## TlGaSSe (space group P3m1), +0.75% uniaxial strain along [1-100]
GLLB-SC results
calculated smallest direct gap: 0.757 eV

## SnZn3 (space group Pm-3m)
DFT-HSE06 results
volume: 18.2 Å³/atom

## ZrSe (space group P63/mmc)
WC results
density of states within about 0.2 eV of the Fermi level: 0.362 states/eV per atom
mean Fermi velocity: 3.781 10⁵ m/s

## MgHg2Te3 (space group P-3m1)
DFT-PBEsol results
volume: 27.0 Å³/atom